r2SCAN + SOC gives IrPdV2 (P4/mmm) a magnetic anisotropy constant K of 1.46 MJ/m³ and an E_MAE of 0.25 meV per magnetic atom.
HSE06 predicts that the (H_i–P_Ge) defect complex in hexagonal GeO2 has an association energy (Fermi level at the host's own trapped hole's level, energy cost of separating the pair) of -0.73 eV and an association energy (Fermi energy at mid-gap, energy cost of separating the pair) of -0.73 eV.